## Rh(001)–BaO-terminated BaTiO₃(001) (cubic perovskite type) interface
r²SCAN+rVV10 results
remark: the interface didn't stay intact
interfacial spacing d: 2.31 Å

## Fm-3m ScAs(100) on I4/mmm TiH2(101)
r²SCAN+rVV10 results
work of separation W_sep: 1.30 J/m²
minimum atom–atom distance between film and substrate: 2.09 Å
contact potential: 0.22 eV

## Fm3̄m NbC(100)/P6₄22 TaSi₂(101̄0) stack
r²SCAN+rVV10 results
work of separation W_sep: 2.74 J/m²
minimum atom–atom distance between film and substrate: 1.94 Å
contact potential: -0.04 eV

## Hf2Si on Si(001), with segregated H
r²SCAN with HSE06 band edges results
remark: this method failed its lab check
Schottky barrier to the conduction band: 0.35 eV
Schottky barrier to the valence band: 0.77 eV

## interstitial F at the C54-TiSi₂(010)/Si(001) interface, 0.67×10¹⁴ cm⁻²
r2SCAN results
remark: another sort of site lies lower; an idealized interface; this method failed its lab check
electron barrier change due to interface doping, ΦBn(doped) − ΦBn(clean): -0.03 eV

## Fm3̄m Rh(110)/P6₃/mmc BN(0001) stack
r²SCAN+rVV10 results
minimum atom–atom distance between film and substrate: 2.29 Å
interfacial dipole shift: 0.95 eV

## bilayer Mg2Al2Te5
r²SCAN+rVV10 results
remark: this method failed a lab check: work of separation
ideal work of separation: 0.229 J/m²

## interface of PbSn₀.₅Ti₀.₅O₃ with KTaO₃ on KTaO₃(001)
a dielectric-dependent hybrid + SOC results
remark: this method failed a lab check: barrier for electrons
barrier height for electrons going from PbSn₀.₅Ti₀.₅O₃ to KTaO₃: -0.304 eV

## Pt₂Ge/β-Ga₂O₃(100) interface
r²SCAN with HSE06 band edges results
remark: this method failed its lab check
Schottky barrier to the conduction band: 0.83 eV
Schottky barrier to the valence band: 3.36 eV

## R3̄m SrZrN₂(101̄4)/P2/c InNbO₄(111̄) stack
r²SCAN+rVV10 results
work of separation W_sep: 1.96 J/m²
minimum atom–atom distance between film and substrate: 1.96 Å
interfacial dipole shift: -2.74 eV

## P6̄2m Yb₃Si₅(101̄0)/P6₃/mmc RhTe(101̄1) stack
r²SCAN+rVV10 results
work of separation W_sep: 2.35 J/m²
minimum atom–atom distance between film and substrate: 2.28 Å
contact potential: -1.27 eV

## Fm3̄m TiC(100) deposited on C2/m ZnV₂O₆(201)
r²SCAN+rVV10 with HSE06 band edges results
remark: this method failed a lab check: a barrier's change between two metals on one substrate
Schottky barrier to the conduction band: 0.46 eV
Schottky barrier to the valence band: 3.12 eV